Calculated properties

Formula & Method & Separation work [J/m2] & Shortest nearest-neighbour distance across the interface [Å] & Dipole-induced potential shift at the interface [eV] \\
\hline
C2/m MnPS3(001) on Fd-3m Si(110), fit 2 & r²SCAN+rVV10 & 0.222 & 3.17 & -0.120 \\